Simulation summary

formula  space group  case  method  result
GeBi₄Te₇  P3̄m1  strained +1.5% in shear between [11̄00] and [0001]  rVV10  energy relative to the unstrained structure 0.708 meV/atom; shear stress 0.439 GPa
InGaAlAs₃  P3m1  uniaxially strained by -1.5% along [0001]  PBEsol+D3(BJ)  energy relative to the unstrained structure 2.041 meV/atom; uniaxial stress σ (positive in tension) -1.762 GPa